- Pb₈S₃Se₄Te (P4/mmm, no. 123), Br_Se (site 2 of 2), 1 in every 8 substituted: DFT-HSE06 calculated widest gap near the Fermi level 0.475 eV, calculated gap between filled and empty levels 0.000 eV
- AlCdCuTe₃ (010) (Cm, no. 8), t_film = 4.3 Å: DFT-PBEsol surface energy 0.31 J/m²
- Co₂La (P6/mmm, no. 191): DFT-PBEsol lattice constant a 3.878 Å, lattice constant c 4.203 Å, density 7.787 g/cm³, mean distance to the nearest neighbour 2.516 Å, shortest distance between two atoms 2.239 Å
- AlB₅N₆ (P-62m, no. 189): rVV10 volume 9.8 Å³ per atom